DFT results

## insertion of CF2 into the H3Si–Cl bond
CCSD(T) at the basis limit results
dissociation energy of the complex back to reactants: 5.12 kJ mol⁻¹
activation barrier for insertion: 54.08 kJ mol⁻¹
reaction energy ΔE: -87.15 kJ mol⁻¹

## the insertion of SnHCl into H3Sn-NH2
CCSD(T) (PySCF, basis: jun-cc-pV(T+d)Z, threshold: 0.0001) results
dissociation energy of the complex back to reactants: 101.07 kJ mol⁻¹
activation barrier for insertion: -7.58 kJ mol⁻¹
reaction energy ΔE: -97.68 kJ mol⁻¹

## CF(OH) insertion into H3Si-NH2
CCSD(T) at the basis limit results
dissociation energy of the complex back to reactants: -60.18 kJ mol⁻¹
activation barrier for insertion: 53.81 kJ mol⁻¹
reaction energy ΔE: -122.45 kJ mol⁻¹

## insertion of SiF2 into the H3Si–F bond
CCSD(T) at the basis limit results
dissociation energy of the complex back to reactants: 12.95 kJ mol⁻¹
activation barrier for insertion: 61.26 kJ mol⁻¹
reaction energy ΔE: -157.75 kJ mol⁻¹

## insertion of SiF(NH2) into the H3Si–Cl bond
OrbMol (a learned potential, on PBE0 structures) results
dissociation energy of the complex back to reactants: 8.49 kJ mol⁻¹
activation barrier for insertion: 60.48 kJ mol⁻¹
reaction energy ΔE: -123.61 kJ mol⁻¹

## the insertion of AlF into H3Sn-AsH2
ωB97M-V (PySCF, def2-TZVPD) results
dissociation energy of the complex back to reactants: 12.28 kJ mol⁻¹
activation barrier for insertion: 89.54 kJ mol⁻¹
reaction energy ΔE: -81.34 kJ mol⁻¹

## the insertion of CF2 into H3Si-NH2
CCSD(T) at the basis limit results
dissociation energy of the complex back to reactants: -21.84 kJ mol⁻¹
activation barrier for insertion: 16.05 kJ mol⁻¹
reaction energy ΔE: -159.84 kJ mol⁻¹

## SiFCl insertion into H3Ge-SH
OrbMol (a learned potential, on PBE0 structures) results
dissociation energy of the complex back to reactants: 34.44 kJ mol⁻¹
activation barrier for insertion: 47.21 kJ mol⁻¹
reaction energy ΔE: -154.45 kJ mol⁻¹

## insertion of SiH(OH) into the H3Si–F bond
r2SCAN (PySCF) results
dissociation energy of the complex back to reactants: 13.18 kJ mol⁻¹
activation barrier for insertion: 4.46 kJ mol⁻¹
reaction energy ΔE: -212.05 kJ mol⁻¹

## insertion of SiCl(CH3) into the H3Si–F bond
OrbMol (a learned potential, on PBE0 structures) results
dissociation energy of the complex back to reactants: 20.42 kJ mol⁻¹
activation barrier for insertion: 22.45 kJ mol⁻¹
reaction energy ΔE: -187.68 kJ mol⁻¹

## insertion of SiH(SH) into the H3Sn–I bond
ωB97M-V (PySCF) results
dissociation energy of the complex back to reactants: 26.44 kJ mol⁻¹
activation barrier for insertion: 0.60 kJ mol⁻¹
reaction energy ΔE: -152.53 kJ mol⁻¹

## SiH2 insertion into H3Si-PH2
ωB97M-V (PySCF, def2-TZVPD, basis: jun-cc-pV(Q+d)Z) results
dissociation energy of the complex back to reactants: 96.13 kJ mol⁻¹
activation barrier for insertion: -8.30 kJ mol⁻¹
reaction energy ΔE: -218.58 kJ mol⁻¹

## AlF insertion into H3Ge-NHSiH3
CCSD(T) at the basis limit results
dissociation energy of the complex back to reactants: 24.21 kJ mol⁻¹
activation barrier for insertion: 44.95 kJ mol⁻¹
reaction energy ΔE: -179.96 kJ mol⁻¹

## Al(CH3) insertion into H3Si-OH
HSE06 (Psi4) results
dissociation energy of the complex back to reactants: 21.41 kJ mol⁻¹
activation barrier for insertion: -4.21 kJ mol⁻¹
reaction energy ΔE: -175.56 kJ mol⁻¹

## AlH insertion into ClH2Si-AsH2
r2SCAN (PySCF) results
dissociation energy of the complex back to reactants: 27.52 kJ mol⁻¹
activation barrier for insertion: 3.84 kJ mol⁻¹
reaction energy ΔE: -161.06 kJ mol⁻¹

## insertion of GeH(OH) into the H3Sn–Cl bond
OrbMol (a learned potential, on PBE0 structures) results
dissociation energy of the complex back to reactants: 38.85 kJ mol⁻¹
activation barrier for insertion: -2.06 kJ mol⁻¹
reaction energy ΔE: -118.20 kJ mol⁻¹